First-principles data

## Li2MgPd2 (I4/mmm), (001) facet
RPBE results
remark: on (001), next to Pd
RPBE dissociative adsorption energy of H2 (adjacent fragments): -0.57 eV

## Pt2GeSi (Pmn2_1), (101) facet
RPBE results
remark: on the Si side of (101), next to Si
RPBE dissociative adsorption energy of H2 (adjacent fragments): -1.15 eV

## LiIrAl2 (Fm-3m), (111) surface
RPBE results
remark: on (111), next to Al, Ir and Li
RPBE dissociative adsorption energy of H2 (adjacent fragments): -0.37 eV

## Ni5Zn2B2As (P4/mbm), (110) facet
RPBE results
remark: on (110), next to As, B and Ni
RPBE dissociative adsorption energy of H2 (adjacent fragments): 0.38 eV